First-principles data

| crystal | symmetry | system | method | V/N [Å³ per atom] |
|---|---|---|---|---|
| orthorhombic MgZnGeO4 | Imma | -1% [100] uniaxial strain | MACE-MPA-0 (machine-learned potential) | 11 |